Computed values

* HgMo3Se3 (space group P63/m): r2SCAN heat of formation -0.4 eV atom⁻¹
* KMgAl2P3 (space group Ama2): r2SCAN ρ_calc 2.13 g/cm^3, atomization energy per atom 3.54 eV atom⁻¹